| Crystal | Case | Theory | Remark | Result |
|---|---|---|---|---|
| freestanding (100)-oriented nonpolar Pbcn ZrO₂ thin film with a thickness of 6 cation layers | clean surfaces, biaxial strain ε = +1.5%, indices of the 5.0 × 5.6 × 5.2 Å bulk cell | one-shot HSE06 on r2SCAN+rVV10 orbitals and geometries | this method missed its lab check; the Pbcn crystal isn't quite a minimum; the k-mesh can miss a band edge | ionisation energy I from bulk Ev (mean of top and bottom faces) 8.55 eV |
| polar o-phase (Pca21) HfO₂ (101) film with 6 layers of metal ions and vacuum on both sides | polar axis along c, clean surfaces | HSE06 on r2SCAN+rVV10 geometries | not checked against measurements; it may have no barrier to the lower form; only metastable; the k-mesh can miss a band edge | ionization energy at the positive polar face 5.05 eV; E_vac − E_VBM at the negative polar surface 7.26 eV; E_vac − E_CBM at the positive polar face 1.43 eV; electron affinity (negative polarization face) 3.64 eV; calculated energy band gap (counting any surface states) 3.62 eV |
| β-Ga₂O₃(001) slab in vacuum (6 cation layers, bulk space group C2/m) | indexed on a 12.2 × 3.0 × 5.8 Å cell, 2×1 cell, with 1 × (O added as a peroxide) on each face per 37 Å² cell | r2SCAN+rVV10 | not checked against measurements; the k-mesh can miss a band edge | mean ionization potential (IP) of the top and bottom surfaces 7.19 eV; E_vac − E_CBM averaged over both faces 4.96 eV; calculated energy band gap (counting any surface states) 2.23 eV |
| isolated slab with 6 metal-atom layers built from bulk P21/c Hf₀.₅Zr₀.₅O₂ in the (001) orientation | bare, with alternating planes of hafnium and zirconium | r2SCAN+rVV10 | not checked against measurements; the k-mesh can miss a band edge | ionization potential (IP) at the face with the higher vacuum level 7.32 eV; surface ionization potential on the side where the vacuum level lies lower 7.22 eV; χ (face with higher E_vac) 3.45 eV; lower-vacuum-level-side electron affinity 3.35 eV; calculated energy band gap (counting any surface states) 3.87 eV |
| 6-cation-layer brookite TiO₂(100) slab in vacuum | 3 adsorbed H₂O per face per 28 Å² surface unit cell, indices based on a 9.2 × 5.4 × 5.1 Å unit cell | r2SCAN+rVV10 | not checked against measurements; some molecules are loosely bound and turn easily; sensitive to the arrangement of H; the k-mesh can miss a band edge | mean ionization potential (IP) of the top and bottom surfaces 6.92 eV; E_vac − E_CBM averaged over both faces 4.22 eV; calculated energy band gap (counting any surface states) 2.69 eV |
| a free-standing (10-10) film of 6 cation layers cut from wurtzite (P63mc) ZnO | 2×1 cell, with 1 × (O replaced by 2 F) on each face per 34 Å² cell | one-shot HSE06 on r2SCAN+rVV10 orbitals and geometries | not checked against measurements; the k-mesh can miss a band edge | mean ionization potential (IP) of the top and bottom surfaces 8.18 eV; E_vac − E_CBM averaged over both faces 5.34 eV; calculated energy band gap (counting any surface states) 2.84 eV |
| isolated slab of 6 cation layers cleaved from bulk rutile GeO₂ (P42/mnm) along the (001) plane | adsorbate-free | r2SCAN+rVV10 | the same calculation in HSE06 missed its lab check; the k-mesh can miss a band edge | ionisation energy I from bulk Ev (mean of top and bottom faces) 7.32 eV |
| isolated slab with 6 metal-atom layers built from bulk P21/c HfO₂ in the (1̄11) orientation | clean film with 1 Ca on the Hf sublattice and 1 O vacancy per cell (A = 44 Å²), Ca in the cation layer nearest the vacuum | one-shot HSE06 on r2SCAN+rVV10 orbitals and geometries | not checked against measurements; the k-mesh can miss a band edge | ionization energy of the surface near the dopants 6.69 eV; E_vac − E_VBM at the far surface 7.59 eV; dopant-side electron affinity 1.28 eV; electron affinity (EA) at the face farther from the dopants 2.19 eV; calculated energy band gap (counting any surface states) 5.40 eV |